First-principles data

| formula | system | functional | remark | result |
|---|---|---|---|---|
| amorphous InGaZnO4 of low density (4.75 g/cm³) | In atom (bonded to 5 O; 3.77 Å from the defect) at an O vacancy holding one H (charge +1; as H on metal; the missing O was bonded to 1 In and 3 Zn; nearest metals Zn at 1.9 Å, In at 1.9 Å, Zn at 2.0 Å, Zn at 3.1 Å and Zn at 3.2 Å) | LAK on r2SCAN geometries | such values missed their lab check, which had only other elements; a learned potential made the glass | QCC C_Q for In-115 -90 MHz |
| amorphous 2:1:1 indium-gallium-zinc oxide | In atom (bonded to 5 O; to 4 O without the defect; 3.80 Å from the defect) at an O vacancy holding two H (charge +2; as one H on metal and a hydroxyl; the missing O was bonded to 3 In; nearest metals In at 1.9 Å, In at 2.1 Å, In at 2.3 Å, In at 3.1 Å and Ga at 3.3 Å) | r2SCAN | such values missed their lab check, which had only other elements; a learned potential made the glass | QCC C_Q for In-115 131 MHz; quadrupolar asymmetry parameter ηQ 0.67 |
| amorphous 4:1:1 indium-gallium-zinc oxide | In atom (bonded to 5 O at 2.05 to 2.19 Å), defect-free, quenched sample 3 | HSE06 on r2SCAN geometries | such values missed their lab check, which had only other elements; a learned potential made the glass | QCC C_Q for In-115 -195 MHz |
| amorphous 3:2:1 indium-gallium-zinc oxide | In atom (bonded to 6 O at 2.12 to 2.56 Å), defect-free, quenched sample 1 | LAK on r2SCAN geometries | such values missed their lab check, which had only other elements; a learned potential made the glass; the sign means little, as η is near 1 | QCC C_Q for In-115 145 MHz |
| amorphous indium gallium oxide with an atomic In:Ga ratio of 3:1 | In atom (bonded to 6 O at 2.13 to 2.36 Å), defect-free, quenched sample 2 | HSE06 on r2SCAN geometries | such values missed their lab check, which had only other elements; a learned potential made the glass | QCC C_Q for In-115 198 MHz |
| amorphous 2:1:3 indium-gallium-zinc oxide | In atom (bonded to 5 O at 2.13 to 2.18 Å), defect-free, quenched sample 1 | r2SCAN with semicore states | such values missed their lab check, which had only other elements; a learned potential made the glass | QCC C_Q for In-115 197 MHz |
| In2O3 with an amorphous structure | In atom (bonded to 6 O; 3.91 Å from the defect) at interstitial H (charge +1; as a hydroxyl; nearest metals In at 2.6 Å, In at 2.8 Å, In at 2.9 Å, In at 3.2 Å and In at 3.3 Å) | r2SCAN | such values missed their lab check, which had only other elements; a learned potential made the glass | QCC C_Q for In-115 -74 MHz; quadrupolar asymmetry parameter ηQ 0.77 |
| amorphous In-Ga-Zn oxide (In:Ga:Zn = 1:3:2) | In atom (bonded to 5 O at 2.06 to 2.36 Å), defect-free, quenched sample 4 | r2SCAN | such values missed their lab check, which had only other elements; a learned potential made the glass | QCC C_Q for In-115 -276 MHz; quadrupolar asymmetry parameter ηQ 0.56 |